Task: estimate the r²SCAN result for ordered KZr0.5Ti0.5O3 (Cm) (+1.6% strain along [100], no Poisson relaxation).
Answer: elastic strain energy 1.623 meV per atom and uniaxial stress (tension positive) 2.401 GPa

Task: estimate the PBEsol result for As2 In4 Sr1 (C2/m).
Answer: E_form -0.3 eV atom⁻¹

Q: What does r²SCAN give for Cd2 Pb3 Se2 Te3 (R3m)?
A: The E_form is -0.5 eV atom⁻¹.

Task: estimate the PBEsol result for Bi1 Ir1 O6 Sr2 (P-1) (remark: not the ground state).
Answer: average volume per atom 14 Å^3/atom

Task: estimate the r²SCAN result for KAu2As (Cmcm).
Answer: me* 0.20 m_0

Task: estimate the r²SCAN result for Ti5WRu4 (P4/mmm) (at 8 GPa).
Answer: mean density of states in a window of roughly ±0.2 eV centred on EF 0.411 states/eV per atom

Q: What does AM05 give for CsLiHgTe2 (I-4m2)?
A: The me* is 0.13 m_0.

Q: What does HSE06 give for F6 Li2 Te1 (P312)?
A: The average volume per atom is 12 Å^3/atom.